- Ga2SeS (space group P3m1): HSE06@PBE theoretical band gap 1.75 eV
- rhombohedral perovskite potassium metaniobate, -0.8% isotropic strain within the (0001) plane: PET-OMAD-S (machine-learned potential) min. optical phonon freq. at Γ (imag. as negative) 174.7 cm⁻¹
- InHgB2C2 (space group P-3m1): rVV10 D(E) averaged from about 0.2 eV below to about 0.2 eV above E_F 0.335 states/eV per atom
- PbGeSTe (space group R3m): DFT-PBEsol mean atomic volume 26.0 Å³/atom